Simulation summary

At the RPBE at r2SCAN's lattice level, interstitial hydrogen adjacent to a substitutional platinum atom (Hᵢ–Pt_Si) in Si (net charge -1, C1 with pseudo-Cs symmetry) (remark: the ground state's spin is unsure) shows a bond length r(H–Pt) at the defect centre (64-site cell, one-point Brillouin-zone sampling) of 1.634 angstrom.